Simulation summary

At the r²SCAN level, BaPdSi3(0 0 1) surface [I4mm] (outermost layer a half layer of Ba, subsurface Si) shows a WF of 1.98 eV.